Simulation summary

compound & space group & system & functional & result \\
\hline
Si (silicon) & Fd$\bar{3}$m, cubic & recoiling Si atom, T = 0 K, 144 atoms, CN = 4 (Si), initial velocity along [-0.46 -1 -0.53], 60° off the PKA→bonded neighbor vector, impact parameter b = 0.8 Å to Si 4.4 Å ahead & r2SCAN molecular dynamics & largest single-atom E$_{kin}$ excluding the struck atom, following a recoil of 6.91 eV 2.3 eV; largest single-atom E$_{kin}$ excluding the struck atom, following a recoil of 8.29 eV 2.2 eV; largest single-atom E$_{kin}$ excluding the struck atom, following a recoil of 9.95 eV 2.8 eV; largest single-atom E$_{kin}$ excluding the struck atom, following a recoil of 11.9 eV 2.1 eV; largest single-atom E$_{kin}$ excluding the struck atom, following a recoil of 13.1 eV 0.6 eV; largest single-atom E$_{kin}$ excluding the struck atom, following a recoil of 14.3 eV 0.9 eV \\
Al$_2$O$_3$ (alumina) & - & recoiling Al atom, corundum lattice, primary knock-on atom with 6 bonds to O, 190-atom simulation cell at 0 K, initial velocity along [0.57 0.43 -1 -0.31], 3° off the direction of a bond partner, impact parameter 0.1 Å for the O atom 1.9 Å ahead & r2SCAN molecular dynamics & largest single-atom E$_{kin}$ excluding the struck atom, following a recoil of 39.1 eV 25.9 eV; largest single-atom E$_{kin}$ excluding the struck atom, following a recoil of 42.8 eV 28.6 eV \\